Simulation summary

| compound | symmetry | system | theory | remark | result | measured |
|---|---|---|---|---|---|---|
| orthorhombic HfSn$_3$O$_8$ | C222 | with the lattice vectors of HfTi$_3$O$_8$ | DFT-HSE06 | - | calculated band gap E$_g$ 5.57 eV | - |
| monoclinic K$_2$FeCoSe$_4$ | C2 | +2.4% biaxial strain parallel to (001) | DFT-PBEsol | - | magnetic moment per atom 0.13 μB/atom | - |
| Y2ScAlN4 | R-3m | - | PET-OMat-S (machine-learned potential) | - | elastic stiffness constant C$_{44}$ 105.5 GPa | - |
| trigonal AlB$_5$N$_6$ | P3m1 | - | HSE06@PBE | - | calculated min. direct gap 6.184 eV | - |
| BiSb$_3$SeTe$_5$ | - | ultrathin sheet | DFT-PBEsol | - | lattice parameter a 4.218 Å; lattice constant b 7.323 Å; mean nearest-neighbor separation 2.951 Å; distance between the outermost atomic planes 7.450 Å | - |
| ZrCoAs | F-43m | - | DFT-HSE06 | - | calculated min. direct gap 2.849 eV | - |
| Au4Al5In3 | P-42m | - | PET-OMat-S (machine-learned potential) | - | lowest optical-branch frequency at the BZ center (negative for an imaginary mode) 51.95 1/cm | - |
| hexagonal NiPd | P-6m2 | - | DFT-PBE | - | density 10.23 g cm⁻³; mean nearest-neighbor separation 2.631 Å; lattice parameter a 2.703 Å; c-axis lattice parameter 4.236 Å; Pd-site bond length averaged over the 12 nearest neighbours 2.667 Å | - |
| BiSbTe3 | P2/m | - | DFT-HSE06 | - | calculated band gap E$_g$ 0.34 eV | - |
| trigonal GaAlAs$_2$ | P3m1 | - | DFT-PBE | - | K$_0$ 64 GPa | - |
| orthorhombic TaNbAs$_2$ | Imm2 | +2.4% biaxial strain parallel to (100) | DFT-r2SCAN | - | V/N 18.0 Å³/atom | - |
| cubic Ca$_2$AuAs | Fm-3m | -3% biaxial strain parallel to (110) | CHGNet 0.3.0 (machine-learned potential) | - | energy difference ΔE with respect to the unstrained lattice 7.562 meV atom⁻¹; ⟨σ$_∥$⟩ (tension positive) -1.732 GPa | - |
| monoclinic InGa$_3$Al$_2$N$_6$ | Cm | +1% [100] uniaxial strain | MACE-MPA-0 (machine-learned potential) | - | V/N 12.0 Å³/atom | - |
| tetragonal RhPt | P4/mmm | - | CHGNet 0.3.0 (machine-learned potential) | - | V/N 14.9 Å³/atom | - |
| trigonal HgZnS$_2$ | P-3m1 | - | PET-OMAD-S+D3(BJ) (machine-learned potential) | without LO-TO splitting | highest Γ-point phonon frequency 283 1/cm | - |
| rhombohedral BiGaSeTe$_2$ | R3m | - | optB88-vdW | - | V/N 30.8 Å³/atom | - |
| wurtzite CdTe | P63mc | -0.8% biaxial strain in the (0001) plane | r2SCAN+rVV10 | - | energy difference ΔE with respect to the unstrained lattice 1.200 meV atom⁻¹; ⟨σ$_∥$⟩ (tension positive) -0.602 GPa | - |
| InGaSSe | - | ultrathin sheet | vdW-DF-cx | doubtful | IP 6.12 eV | - |
| trigonal MgCdZn$_2$O$_4$ | P3m1 | - | DFT-PBEsol | - | formation energy per atom -1.65 eV per atom | - |
| wurtzite InAs | - | - | DFT-PBEsol | doubtful | Voigt–Reuss–Hill shear modulus 23.40 GPa; polycrystalline Young's modulus (Hill) 61.52 GPa; elastic stiffness constant C$_{11}$ 87.93 GPa; elastic stiffness constant C$_{12}$ 46.13 GPa; elastic stiffness constant C$_{13}$ 30.43 GPa; elastic stiffness constant C$_{33}$ 108.4 GPa | InAs (F-43m): shear modulus 28 GPa, Young's modulus 76 GPa (polycrystal) |
| orthorhombic LaSO | Cmce | - | PBEsol+D3(BJ) | - | effective mass of electrons 0.63 mₑ | - |
| cubic BaClI | F-43m | with the lattice vectors of SrClI | DFT-PBE | - | calculated min. direct gap 4.492 eV | - |
| tetragonal HfZrO$_4$ | P-4m2 | -1.5% biaxial strain parallel to (100) | DFT-r2SCAN | - | c-axis lattice parameter 5.137 Å; density 8.401 g cm⁻³; mean nearest-neighbor separation 2.066 Å; minimum distance from Zr to its nearest neighbors 2.060 Å; largest Zr–ligand distance in the first coordination shell 2.088 Å; strain component in the direction normal to (100) 1.209 % | - |
| orthorhombic CdPbAs$_2$ | Aem2 | - | DFT-PBEsol | - | V/N 29.6 Å³/atom | - |
| orthorhombic Ga$_2$B$_2$N$_3$P | Pmm2 | - | vdW-DF-C09 | - | electronic DOS in a window of about ±0.2 eV centered on the Fermi energy 0.186 states/eV per atom | - |
| hexagonal La$_2$O$_2$S | - | +1.5% biaxial strain parallel to (0001) | RPBE | - | lowest optical-branch frequency at the BZ center (negative for an imaginary mode) 96.43 1/cm | - |
| monoclinic ScCu$_3$In$_2$O$_6$ | C2/m | +0.5% [010] uniaxial strain | DFT-PBEsol | - | lattice parameter a 11.62 Å; lattice constant b 3.290 Å; c-axis lattice parameter 9.484 Å; density 5.801 g cm⁻³; mean nearest-neighbor separation 1.906 Å; minimum distance from O to its nearest neighbors 1.817 Å | - |
| monoclinic Si$_5$C$_3$ | Pm | at 3 GPa | DFT-PBEsol | - | V/N 11.3 Å³/atom | - |
| SnBiSbTe4 | - | sheet | DFT-PBEsol | - | orientationally averaged effective hole mass (harmonic average) 0.462 mₑ | - |
| orthorhombic BaHfInGe$_2$ | Cmmm | - | DFT-PBE | - | V/N 25.6 Å³/atom | - |
| GeTiO3 | Amm2 | - | GW (G0W0 from PBE) | - | calculated min. direct gap 4.017 eV | - |
| orthorhombic SnGeSeTe | Pmn2$_1$ | +1.5% uniaxial deformation along [100], cell otherwise fixed | GLLB-SC | - | orientationally averaged effective hole mass (harmonic average) 0.209 mₑ | - |